Simulation summary

With ωB97M-V/SMD//B3LYP-D4 with no outer waters, we obtain for aqueous [Ca(OH)2(H2O)6] (distorted dodecahedral, singlet) a Wiberg bond index (WBI) between Ca and the hydroxo ligand of 0.06, a smallest Wiberg bond order among the Ca–OH2 bonds of 0.04 and a largest Wiberg index between calcium and any aqua ligand of 0.06.